formula & symmetry & case & functional & result \\
\hline
(110)-oriented cubic La$_{2}$RuPd surface & #225 & 5.0 Å thick film & HSE06 & WF 2.60 eV \\
tetragonal SrScPt$_{2}$Zn & #119 & neutral point defect O$_{\mathrm{i}}$, 25-atom supercell & r2SCAN & electronic density of states near the Fermi level (within about 0.4 eV) 0.454 states/eV per atom \\
(001)-oriented orthorhombic BiF$_{2}$Cl surface & #63 & 10.8 Å thick film & HSEsol & electron affinity (EA) 4.41 eV \\
monoclinic VNi$_{2}$Te$_{3}$ & #11 & - & rVV10 & E$_{form}$ -0.24 eV per atom \\